Calculated properties

## a-In–Ga–Zn–O with cation ratio In:Ga:Zn = 1:3:6, Zn atom (bonded to 4 O; 3.17 Å from the defect) at interstitial H (charge -1; as H on metal; nearest metals Zn at 1.6 Å, Zn at 1.6 Å, In at 2.7 Å, Zn at 3.1 Å and Zn at 3.2 Å)
HSE06 on r2SCAN geometries results
remark: such values missed their lab check; a learned potential made the glass; usually not the lowest form at this charge; includes a lasting rearrangement of the glass
⁶⁷Zn quadrupolar coupling constant C_Q: 19.5 MHz

## amorphous form of InGaZnO4, Zn atom (bonded to 5 O; 2.86 Å from the defect) at interstitial H (charge -1; as a hydroxyl; nearest metals Ga at 2.4 Å, Ga at 2.6 Å, Zn at 2.9 Å, In at 2.9 Å and Zn at 3.0 Å)
HSE06 on r2SCAN geometries results
remark: such values missed their lab check; a learned potential made the glass; it may ionize in a larger cell; metals trap two of the electrons, and in HSE06 such forms are almost never as stable as charge +1; includes a lasting rearrangement of the glass
⁶⁷Zn quadrupolar coupling constant C_Q: -18.5 MHz

## a-In–Ga–Zn–O with cation ratio In:Ga:Zn = 1:1:4, Zn atom (bonded to 5 O at 1.99 to 2.23 Å), melt-quench model no. 1, without defects
LAK on r2SCAN geometries results
remark: such values missed their lab check; a learned potential made the glass
⁶⁷Zn quadrupolar coupling constant C_Q: -14.3 MHz

## amorphous indium zinc oxide with an atomic In:Zn ratio of 1:3, Zn atom (bonded to 4 O; 3.52 Å from the defect) at an O vacancy holding one H (charge -1; as H on metal; the missing O was bonded to 1 In and 3 Zn; nearest metals Zn at 1.5 Å, Zn at 1.8 Å, In at 2.0 Å, Zn at 2.5 Å and Zn at 3.1 Å)
LAK on r2SCAN geometries results
remark: such values missed their lab check; a learned potential made the glass; it may ionize in a larger cell; metals trap two of the electrons, and in HSE06 such forms are almost never as stable as charge +1
⁶⁷Zn quadrupolar coupling constant C_Q: 47.4 MHz

## a-In–Ga–Zn–O with cation ratio In:Ga:Zn = 1:1:2, Zn atom (bonded to 4 O; 2.76 Å from the defect) at an O vacancy holding two H (charge +2; as one H on metal and a hydroxyl; the missing O was bonded to 2 In and 2 Zn; nearest metals In at 2.0 Å, Zn at 2.5 Å, In at 2.8 Å, Zn at 3.1 Å and Zn at 3.5 Å)
HSE06 on r2SCAN geometries results
remark: such values missed their lab check; a learned potential made the glass
⁶⁷Zn quadrupolar coupling constant C_Q: -28.4 MHz

## amorphous Ga-Zn oxide (Ga:Zn = 1:2), Zn atom (bonded to 4 O at 1.93 to 2.11 Å), defect-free, quenched sample 2
HSE06 on r2SCAN geometries results
remark: such values missed their lab check; a learned potential made the glass
⁶⁷Zn quadrupolar coupling constant C_Q: 22.2 MHz

## a-In–Ga–Zn–O with cation ratio In:Ga:Zn = 4:2:3, Zn atom (bonded to 4 O; to 5 O without the defect; 2.83 Å from the defect) at an O vacancy holding one H (charge +1; as H on metal; the missing O was bonded to 1 In, 1 Ga and 2 Zn; nearest metals Ga at 1.7 Å, Zn at 2.1 Å, In at 2.5 Å, Zn at 2.8 Å and Zn at 3.5 Å)
r²SCAN results
remark: such values missed their lab check; a learned potential made the glass; the sign means little, as η is near 1
⁶⁷Zn quadrupolar coupling constant C_Q: 24.3 MHz
electric field gradient asymmetry parameter: 0.99

## a-In–Ga–Zn–O with cation ratio In:Ga:Zn = 2:1:1, Zn atom (bonded to 3 O; to 4 O without the defect; 2.35 Å from the defect) at an O vacancy holding one H (charge -1; as H on metal; the missing O was bonded to 2 In and 2 Zn; nearest metals Zn at 1.5 Å, In at 2.1 Å, In at 2.2 Å, Zn at 2.4 Å and In at 3.4 Å)
r²SCAN results
remark: such values missed their lab check; a learned potential made the glass; it may ionize in a larger cell; metals trap two of the electrons, and in HSE06 such forms are almost never as stable as charge +1
⁶⁷Zn quadrupolar coupling constant C_Q: 54.3 MHz
electric field gradient asymmetry parameter: 0.23